Simulation summary

| Formula | Space group | Case | Functional | Remark | Result | experiment |
|---|---|---|---|---|---|---|
| InGaO3 | R-3 | +2.4% biaxial strain in the (0001) plane | HSE06@PBE | - | computed lowest direct band-gap energy E_dir 2.764 eV | unstrained InGaO3 (β-Ga2O3 type, C2/m): band gap = 3.3 eV (approximate) |
| NbMn3Li2O8 | C2/m | - | PET-OMat-S (machine-learned potential) | - | average volume per atom 11 A^3/atom | - |
| hexagonal niobium diboride | - | +1% uniaxial strain along [0001] | SevenNet-l3i5 (machine-learned potential) | without LO-TO splitting | maximum zone-center phonon frequency (no LO-TO splitting) 802 cm⁻¹ | - |
| SiIn | F-43m | - | DFT-PBE | - | average volume per atom 28 A^3/atom | - |
| ordered GaTe0.25Se0.75 | P3m1 | - | PBE+D3(BJ) | - | lowest Γ-point phonon frequency excluding acoustic modes (imaginary reported as negative) 19.07 cm⁻¹ | - |
| Ta3Ge5 | P4/mmm | - | PET-OMAD-S (machine-learned potential) | - | lowest Γ-point phonon frequency excluding acoustic modes (imaginary reported as negative) -52.32 cm⁻¹ | - |
| ordered Ga0.75Al0.25As | P3m1 | at 1 GPa | r2SCAN+D4 | - | computed lowest direct band-gap energy E_dir 0.890 eV | Ga0.75Al0.25As (alloy, F-43m): band gap = 1.81 eV (film, 300 K, direct, reflectivity) |
| Sr2PbTiO6 | P4mm | - | GW (G0W0 from PBE) | - | computed lowest direct band-gap energy E_dir 1.980 eV | - |
| Cu3Au-type Cu3Pt | - | - | MACE-MPA-0 (machine-learned potential) | without LO-TO splitting | maximum zone-center phonon frequency (no LO-TO splitting) 214 cm⁻¹ | - |
| Ni2RuSi | Fm-3m | - | DFT-PBE | - | density of states within about 0.2 eV of the Fermi energy 1.184 states/eV per atom; mean Fermi speed 1.732 10⁵ m/s | - |
| CoLiOSe | R3m | - | DFT (LDA) | - | hole conductivity effective mass (directional harmonic mean) 3.319 m_e | - |
| hexagonal diamond silicon | P63/mmc | - | DFT-PBE | - | Debye temperature from elastic constants 626.7 K | Si (phase not stated): Debye temperature = 645 K (listed as high-temperature value) |
| LaAuSb2 | P4/nmm | - | DFT-PBEsol | - | density of states within about 0.2 eV of the Fermi energy 0.304 states/eV per atom | - |
| MnCoCu2O4 | I-4m2 | +1% biaxial strain in the (001) plane | DFT-PBEsol | - | largest on-site spin moment 3.586 μB; strain energy 1.648 meV/atom; direction-averaged in-plane stress σ_ip (positive for tension) 2.972 GPa | - |
| RuTiBa2O6 | Pmm2 | - | DFT-PBE | - | density of states within about 0.2 eV of the Fermi energy 0.400 states/eV per atom; largest on-site spin moment 0.000 μB | - |
| SnCuO2 | P4mm | - | PBE+D3(BJ) | - | density ρ 5.815 g/cc; mean distance to the closest neighbouring atom 2.032 Å; unit-cell edge length a 3.847 Å; cell length c 4.133 Å; mean Cu-site bond distance (CN = 4) 1.955 Å | - |